Simulation summary

We ran binary-encounter-Bethe (BEB) theory on G0W0 levels//ωB97X-D3(BJ) on gaseous MoO2H(iPr-amd) (name: (N,N'-diisopropylacetamidinato)hydridodioxomolybdenum) (remark: not checked against measurements) and found that its total electron ionization (EI) cross-section maximum is 34.4 Å² and its electron energy at the ionization cross section maximum is 78 eV. When a Ga atom (with a share of the trapped electrons; neighbours O at 1.87, 1.88 and 1.96 Å; nearest metal Zn at 2.49 Å; 1.74 Å from the defect) at an O vacancy (charge 0; the missing O was bonded to 2 In, 1 Ga and 1 Zn; nearest metals Zn at 1.7 Å, Ga at 1.7 Å, In at 2.4 Å, In at 2.4 Å and Ga at 3.3 Å) in a-InGaZnO (In:Ga:Zn = 4:1:1) is calculated with LAK ΔSCF on r2SCAN geometries (remark: not checked against measurements; a learned potential made the glass), the Ga 2p core-level shift (CLS) from the mean Ga binding energy in the pristine film is -0.62 eV. When an O vacancy near the interface of orthorhombic Hf0.5Zr0.5O2(100) on amorphous SiO2 (0.6 Å into the amorphous SiO2 from interface 1) is calculated with HSE06 hybrid DFT (remark: one site in one model; shallow levels aren't counted; includes a wider rearrangement of the stack), the stable charge state (E_F at VBM of orthorhombic Hf0.5Zr0.5O2) is 2 e and the thermodynamically stable charge state at E_F = E_CBM of orthorhombic Hf0.5Zr0.5O2 is 0.00 e. We ran DFT (PBEsol) on nitrogen diffusion along the Σ11 (113)[1-10] symmetric tilt grain boundary in face-centered cubic silver (remark: the same calculation in r2SCAN missed its lab check) and found that its segregation energy relative to the most stable site in bulk Ag (negative = favourable) is -0.48 eV. We ran HSE06-D3(BJ) on r2SCAN+rVV10 geometries on one H2 molecule on free-standing graphene with a divacancy rebuilt as three pentagons and three heptagons (remark: r2SCAN+rVV10 missed its lab check on the few such cases measured; the molecule can also react with the sheet) and found that its energy of the physisorbed state relative to the separated adsorbate and surface is -0.059 eV. When a Si atom (in I3Si; bonded to 3 I, and to O of the surface) of reacted SiI4 (split into I3Si (on O) and I (on Hf)) on non-crystalline HfO2 carrying 6.7 OH per nm² of surface (coverage 0.84 per nm²) is calculated with r2SCAN ΔSCF on r2SCAN+rVV10 geometries (remark: not checked against measurements; one small patch, and a learned potential made the glass; other products may be lower), the Si 2p3/2 BE shift from Si with 4 bonded I neighbors in SiI4 vapor is -1.93 eV, the initial-state component of the Si 2p3/2 binding energy shift with respect to Si coordinated by 4 I atoms in gaseous SiI4 is -1.13 eV and the final-state contribution to the Si 2p3/2 core-level shift relative to Si bonded to 4 I in gas-phase SiI4 is -0.80 eV. We ran r2SCAN+rVV10 on the band of the Si-O stretch of OH bonded to Si (mixed with the motion of the slab's own bonds; one mode per cell) at the reacting site after the step O-MoCl3(OH)* + H2O → O-MoCl2(OH)2* + HCl (earlier: MoCl5 binds at O-H and loses Cl as HCl, then H2O replaces the grafted group's Cl with OH, releasing HCl) on α-cristobalite SiO2(101) surface with 4.9 single silanol groups per nm² (1.6 nm² cell) (remark: not checked against measurements; the product may have lower forms) and found that its IR intensity per cell with the field normal to the surface is 31 km/mol. We ran r2SCAN on HSE06 geometries on gold on the zirconium site in baddeleyite (ZrO2) (charge -2, spin 1/2, about C1 symmetry, nucleus: Zr with 7 O at 2.00 to 2.28 Å, 3.67 Å from the atom with the most spin) (remark: not checked against measurements; the sign means little, as η is near 1) and found that its ⁹¹Zr nuclear quadrupole coupling constant (NQCC) is -23.7 MHz. We ran LAK on r2SCAN geometries on an O atom (neighbours In at 2.05 Å (which has 3 O), In at 2.10 Å (6 O), In at 2.19 Å (6 O); 3.58 Å from the defect) at an O vacancy with one H 2.7 Å away (charge 0; as H on metal; the missing O was bonded to 2 In and 2 Zn; the metals nearest to the vacant site are In at 2.0 Å, Zn at 2.0 Å, In at 2.2 Å, Zn at 2.7 Å and Ga at 3.6 Å) in a-InGaZnO (In:Ga:Zn = 5:1:6) (remark: a learned potential made the glass; this form is never the stable one in HSE06) and found that its l = 0 component of the spin population in the atom's PAW augmentation sphere is 0.004 electrons and its p spin population ρ_p inside the atom's PAW sphere is 0.069 electrons. We ran r2SCAN+rVV10 on adsorbed CF4 on fluorinated bixbyite-phase In2O3(111) with a bridging F density of 3.4 nm⁻² (coverage 0.56 per nm², intact) (remark: not checked against measurements) and found that its adsorption energy, defined as E(adsorbate/surface) − E(surface) − E(free adsorbate) is -0.41 eV. When the gas-phase dissociative electron attachment e⁻ + TaCl4(OH) → TaCl4 + OH⁻ is calculated with CCSD(T)//ωB97X-D3(BJ) (remark: not checked against measurements), the thermodynamic threshold (T = 0 K) is 2.60 eV. When a defect pair of an oxygen vacancy and fluorine on the oxygen site in ZrSiO4 (I41/amd, tetragonal) (charge -2, spin 1/2, about Cs symmetry, nucleus: Zr with 7 O at 2.23 to 2.79 Å and 1 Si at 2.52 Å, with the most spin) is calculated with PBEsol on HSE06 geometries (remark: hardly checked against measurements for such a metal; much of the isotropic part may be the PAW potential's error; the isotropic part is numerically unsure by about 3 MHz; the orbital term is left out, and may be large; the isotropic part lacks core polarization), the ⁹¹Zr Fermi contact term A_iso is 56.6 MHz. When the aqueous conversion of [Y(C2H3O2)2(H2O)5]⁺ (tricapped trigonal prismatic, singlet, ligand bound by 4 carboxyl O) to [Y(C2H3O2)2(H2O)4]⁺ (dodecahedral, singlet, ligand bound by 4 carboxyl O) (balanced by liquid water; ligand, in any protonation state: acetate) is calculated with LC-ωPBE-D3(BJ)/SMD//B3LYP-D4 with no outer waters (remark: not checked against measurements), the Gibbs energy change under standard-state conditions at 25 °C is -7.7 kJ/mol. When bismuth on the selenium site in ordered Mg0.125Zn0.875Se (F-43m, cubic) (an ordered alloy, on the 16e site with 4 Zn neighbours at a mean 2.47 Å) is calculated with HSE06 hybrid DFT (remark: spin-orbit coupling matters here, and is left out; a charge may not be stable; the host's gap may be too narrow; not checked against measurements), the charge-state transition level (2+/+) referenced to the VBM is 0.22 eV and the charge-state transition level (2+/+) under the CBM is 2.28 eV. We ran HSE06 ΔSCF on r2SCAN geometries on copper on the silicon site in sinoite (Si2N2O) (charge -3, atom: N with 2 Si at 1.62 to 1.63 Å and 1 Cu at 1.95 Å, 2.0 Å from the defect) (remark: such values missed their lab check) and found that its N 1s core-level binding energy shift from the defect-free crystal is -3.93 eV. When the band of the bend of IrH bonded to 9 Ir (the higher in wavenumber of 2 such; one mode per cell) at the reacting site before the step Me* + H* → CH4 (earlier: CH4 dissociates at a bond to H) on adsorbate-free Ir(111) (1.0 nm² cell) is calculated with DFT (PBEsol) (remark: such values missed their lab check in r2SCAN+rVV10), the wave number (harmonic) is 419 cm^-1. When an O atom (bonded to 2 In and 1 Zn; 3.06 Å from the defect) at an O vacancy holding one H (charge -1; as H on metal; the missing O was bonded to 1 In and 2 Zn; nearest metals Zn at 1.2 Å, In at 1.8 Å, Zn at 2.0 Å, Zn at 3.2 Å and Zn at 3.3 Å) in a-InGaZnO (In:Ga:Zn = 2:1:3) is calculated with r2SCAN meta-GGA (remark: not checked against measurements; a learned potential made the glass; it may ionize in a larger cell; metals trap two of the electrons, and in HSE06 such forms are almost never as stable as charge +1; without the cell's charged background, about 0.2 eV higher per unit of positive charge; with the core hole its sign may differ), the initial-state O 1s core-level binding energy shift relative to the O average in the defect-free film is -0.91 eV and the O 1s BE shift (initial state only, same atom, defective minus pristine) is -0.16 eV. When the oxidation of the Si–Ge bond in SiGe (modeled by the cluster SiH3-GeH3) by H2O2 combined with NH3 in aqueous solution (3 further explicit waters, etchant at 1 mol/L, its parts already together, multistep oxidation) is calculated with ωB97M-V/SMD//B3LYP-D4 (remark: this method missed its lab check; ωB97M-V's barriers for Ge and SiGe are far above those from measured etch rates), the gas-phase electronic contribution to the activation free energy at 25 °C is 56.8 kJ/mol, the solvation contribution to the Gibbs free energy of activation (implicit solvent, 25 °C) is -29.8 kJ/mol, the ZPE part of the Gibbs barrier (25 °C) is 6.0 kJ/mol, the thermal enthalpy term ΔH‡_therm of the Gibbs energy of activation at 25 °C is 0.4 kJ/mol and the entropy term (-TΔS) of the free energy barrier at 25 °C is 48.9 kJ/mol. We ran DFT (PBEsol) on the band of the N-H stretch of hydrogen-bonded NH bonded to two Si (one mode per cell) at the reacting site after the step Ru(dmbd)(CO)3 → Ru(dmbd)(CO)2* + CO (dmbd = 2,3-dimethylbutadiene) on (0001)-oriented β-Si3N4 with 6.0 NH2 and 6.0 NH surface species per nm² (1.5 nm² cell) (remark: the product may have lower forms) and found that its average length of the bonds undergoing the stretching vibration is 1.025 Å. We ran PBEsol on HSE06 geometries on a Si dangling bond (backed by two Si and one O) (charge -1; 0.1 Å into the Si from the interface; nearest its centre are Si at 0.0 Å, O at 1.7 Å and Si at 2.4 Å) in a stack of (001)Si/HfO2 structure (remark: atoms' shifts narrowly missed their lab check; one small model of the interface) and found that its defect-induced Hf 4f BE shift in the initial-state approximation (one atom, 4.0 Å from the defect center) is -0.07 eV, its defect-induced Si 2p BE shift in the initial-state approximation (one atom, 4.0 Å from the defect center) is -0.28 eV, its defect-induced O 1s BE shift in the initial-state approximation (one atom, 4.0 Å from the defect center) is -0.18 eV and its defect-induced O 1s BE shift in the initial-state approximation (one atom, 4.1 Å from the defect center) is -0.14 eV. We ran PBEsol + Kubo-Greenwood on Zn randomly substituted for Ru in RuAl (Pm-3m, cubic) (11.8 per 100 lattice sites, or 24% of the Ru sites, atoms at rest, averaged over directions) and found that its residual electrical resistivity is 97.7 μΩ cm and its ratio of residual resistivity ρ_0 to defect content is 8.3 μΩ cm per % of sites. When a Zn atom (bonded to 4 O and 1 H; to 5 O without the defect; 1.76 Å from the defect) at an O vacancy with one H 2.9 Å away (charge -1; as H on metal; the missing O was bonded to 1 In, 1 Ga and 2 Zn; the metals nearest to the vacant site are Ga at 1.7 Å, In at 1.9 Å, Zn at 2.2 Å, Zn at 2.3 Å and In at 3.6 Å) in a-InGaZnO (In:Ga:Zn = 3:2:1) is calculated with LAK on r2SCAN geometries (remark: such values missed their lab check; a learned potential made the glass; it may ionize in a larger cell; metals trap two of the electrons, and in HSE06 such forms are almost never as stable as charge +1), the C_Q (e²qQ/h) of ⁶⁷Zn is 12.8 MHz. When the band of the twist of SiH2 bonded to Ge and Si (mixed with the wag of SiH2 bonded to Ge and Si; one mode per cell) at the reacting site after the step Si2H6(g) → Si2H5* + H* (at the two atoms of one dimer (bare Si and bare Ge)) on (2×1) reconstruction of clean Si(001) (2.4 nm² cell) is calculated with r2SCAN+rVV10 (remark: not checked against measurements; the product may have lower forms), the IR intensity per cell with the field normal to the surface is 0.5 km/mol. We ran HSE06 on r2SCAN geometries on a Ga atom (bonded to 5 O; to 4 O without the defect; 4.00 Å from the defect) at interstitial H (charge +1; as a hydroxyl; nearest metals Ga at 2.4 Å, Ga at 2.5 Å, Ga at 2.9 Å, In at 3.0 Å and Ga at 3.1 Å) in amorphous In-Ga-O with In:Ga = 1:5 (remark: such values missed their lab check; a learned potential made the glass; includes a lasting rearrangement of the glass) and found that its quadrupole interaction constant C_Q of the ⁷¹Ga nucleus is -21.2 MHz. When CdTe (F-43m, cubic) (in tension along [210], other stresses relaxed) is calculated with r2SCAN meta-GGA (remark: on a k-mesh that may miss the band edges), the computed energy gap E_g at tensile strain ε = 27.5% is 0.43 eV. When Ti at the Σ = 19 (331)[1-10] symmetric tilt boundary in face-centered cubic Al (substituting for Al, 5.75 solute atoms per nm²) is calculated with LAK + Landauer transport (remark: the same calculation in r2SCAN missed its lab check on pure metals' clean boundaries; may not be converged), the ΔRA relative to the clean boundary is 0.703 fΩ m², the resistance-area product is 1.09 fΩ m², the average reflection probability R is 59.3 % and the specific Landauer conductance (per unit area) is 0.5466 ×10¹⁵ S/m². We ran rev-vdW-DF2 on Mo(C6H6)2 adsorbate on tetragonal MoSi2(112) (Si termination) precovered with N(CH3)2 at 3.6 nm⁻² (1.65 nm² cell) and found that its longest Mo-C bond length in the adsorbate is 2.31 Å and its internal C-C bond length of the adsorbate is 1.42 Å. When CF adsorbed on hydroxylated anatase TiO2(001), with 4.7 terminal OH per nm² (coverage 0.78 per nm², reacted: split into CO (with O from the surface, unbound) and F (on Ti), 1 C-F bond opened) is calculated with HSE06-D3//r2SCAN+rVV10 (remark: not checked against measurements; electrons probably enter the slab's conduction band, so it's sensitive to the cell and method; the real surface's reconstruction is left out; other products may be lower), the energy of reactive adsorption from the gas phase, negative for exothermic adsorption is -4.13 eV. We ran r2SCAN+rVV10 on a C atom (in a molecule with no bond to the surface; bonded to 2 F and C; one of 2 alike) of intact adsorbed hexafluorobutadiene on amorphous Al2O3 with 7.2 OH per nm² (coverage 0.90 per nm²) (remark: one small patch, and a learned potential made the glass; the surface is metastable, as it has a lower form) and found that its smallest bond length d(C–F) is 1.30 Å, its maximum bond distance r_max(C–F) is 1.31 Å, its internuclear distance of the carbon-carbon bond is 1.33 Å and its height along the surface normal, measured from the adsorbate-free slab's topmost heavy atom is 0.2 Å. We ran r2SCAN meta-GGA on a defect pair of an oxygen interstitial and an oxygen interstitial in InGaZnO4 (P2/m, monoclinic) (with its cations ordered, net spin 1 μB at charge -1 and 0 μB at charge -2) (remark: one charge is never the lowest (negative U); the pair isn't bound at some charges; such barriers missed their lab check, and real ones can be far lower) and found that its classical electron trapping barrier from configuration-coordinate potential energy curves, defect charge -1 before capture is 0.06 eV, its Marcus activation energy for electron capture by the defect in charge state -1 is 0.03 eV and its Marcus activation energy for hole capture by the defect in charge state -2 is 0.03 eV. When the reaction MoCp2Cl2(g) + 2 SiH(CH3)3(g) → Mo(s) + 2 SiCl(CH3)3(g) + 2 CpH(g) is calculated with ωB97M(2) with measured sublimation enthalpies (remark: the same calculation in ωB97M-V missed its lab check), the ΔH_rxn(298 K) is -0.87 eV. We ran HSE06 on r2SCAN geometries on a Ga atom (neighbours O at 1.82, 1.83, 1.85 and 1.85 Å; nearest metal Ga at 2.96 Å; 2.15 Å from the defect) at an O vacancy with one H 3.4 Å away (charge 0; as H on metal; the missing O was bonded to 3 Ga; the metals nearest to the vacant site are Ga at 2.2 Å, Ga at 2.4 Å, Ga at 2.6 Å, Ga at 3.1 Å and Ga at 3.3 Å) in amorphous-phase Ga2O3 (remark: a learned potential made the glass; this form is never the stable one in HSE06) and found that its l = 0 component of the spin population in the atom's PAW augmentation sphere is -0.001 electrons, its p spin population ρ_p inside the atom's PAW sphere is -0.001 electrons and its d component of the site-projected spin magnetisation (PAW sphere) is 0.000 electrons.